Calculated properties

PbSnSSe (010) surface (P2_1/m, No. 11), slab thickness = 6.3 Å by r2SCAN → ionization energy 4.51 eV
CaAg2SnS4 (100) surface (I-42m, No. 121), slab thickness = 15.3 Å by PBEsol → ionization energy 5.59 eV
Zr3Se4Te2, atomically thin sheet by HSE06 (remark: doubtful) → ionization energy 5.46 eV
lithium hexafluorogermanate (Li2GeF6) (P4_2/mnm, No. 136), (100) surface plane, slab thickness = 9.2 Å by HSE06 → ionization energy 9.51 eV
ordered Sc0.5In0.25Al0.25N (110) surface (P4/mmm, No. 123), slab thickness = 8.9 Å by HSE12 → ionization energy 4.58 eV
Be2ZnSe3 (010) surface (Cc, No. 9), slab thickness = 16.9 Å by HSEsol → ionization energy 6.40 eV
NaRhS2 (P-3m1), (11-20) surface, 7.2 Å film by rSCAN → ionization energy 4.83 eV
SrHN (110) surface (I4mm, No. 107), slab thickness = 13.2 Å by HSE06 → ionization energy 2.87 eV
ordered Si0.5Ge0.25Sn0.25 (010) surface (Fmm2, No. 42), 19.4-Å-thick slab passivated with hydrogen by r2SCAN → ionization energy 4.28 eV
W2RuSe4 (010) surface (P-1, No. 2), slab thickness = 13.2 Å by HSE06 → ionization energy 5.32 eV
SnHgSe2 (R3m), sheet, 1 layer by MS2 (remark: doubtful) → ionization energy 4.72 eV
GaAlSe3 (Cmc21), sheet, 2 layers by HISS+SOC → ionization energy 6.91 eV
NaVF4 (001) surface (P2_1/c, No. 14), slab thickness = 3.7 Å by HISS → ionization energy 7.39 eV
Ga3AlBAs5 (010) surface (Cm, No. 8), slab thickness = 3.9 Å by mBEEF → ionization energy 5.76 eV
ordered Zr0.5Ti0.5NiGe (11-20) surface (R3m, No. 160), slab thickness = 4.0 Å by r²SCAN+rVV10 → ionization energy 4.09 eV
AuCoF6, neutral missing F atom (V(F)) (site 2 of 3) in a sheet, 32 atoms per supercell by PBEsol (remark: doubtful) → ionization energy 7.48 eV
trigermanium tetranitride (Ge3N4), slab model of the (0001) surface, thickness ≈ 8 Å, As substituted for the outermost N by PBEsol → ionization energy 5.58 eV
InAlS2 (Ima2), (010) surface, 4.5 Å film by r2SCAN → ionization energy 5.59 eV
Rb2MnHgCl6 (100) surface (Fm-3m, No. 225), slab thickness = 10.8 Å by r2SCAN (remark: not the ground state) → ionization energy 5.73 eV
Ba3Y2O6 (I4/mmm), (101) surface, 12.8 Å film by LDA → ionization energy 4.03 eV
wolframite-type gallium orthoniobate (010) surface, slab thickness = 5.6 Å by HSE06 (remark: doubtful: the cells may differ in a second way, such as a distortion that only some of them made, so their differences needn't come from the stated change) → ionization energy 8.54 eV
Ba2NF (10-10) surface (R-3m, No. 166), slab thickness = 10.2 Å by LDA → ionization energy 0.62 eV
AuInTe2 (001) surface (I-42m, No. 121), slab thickness = 20.7 Å by HSEsol (remark: doubtful: the cell may not be fully relaxed) → ionization energy 6.05 eV
ScBiS3 (100) surface (P2_1/m, No. 11), slab thickness = 18.3 Å by BEEF-vdW → ionization energy 6.80 eV
CdO (P63/mmc), (0001) surface, 11.8 Å film by r²SCAN+rVV10 → ionization energy 5.36 eV
Ca2LaSbO6 (P21/c), (001) surface, 16.5 Å film by HLE16 (remark: doubtful: the cells may differ in a second way, such as a distortion that only some of them made, so their differences needn't come from the stated change) → ionization energy 5.65 eV
Ga3B2NP4 (R3m), (11-20) surface, 3.4 Å film by r²SCAN+SOC → ionization energy 5.89 eV
SnGe2 (C2/m), (100) surface, 9.0 Å film, hydrogen-capped by HSE06 (remark: doubtful: this k-mesh is coarse for a metal) → ionization energy 5.10 eV
RbCrVCl6, slab model of the (11-20) surface, slab thickness of about 9 Å by r2SCAN → ionization energy 5.36 eV
CuAsO2 (P-1, No. 2), atomically thin sheet, number of layers: 1 by rVV10 → ionization energy 4.66 eV
magnesium pyrovanadate (Mg2V2O7) (C2/m, No. 12), (110) surface plane, slab thickness = 15.1 Å by HISS → ionization energy 9.24 eV
GaMoO4F (100) surface (P4/nmm, No. 129), slab thickness = 13.6 Å by HSE06 → ionization energy 9.22 eV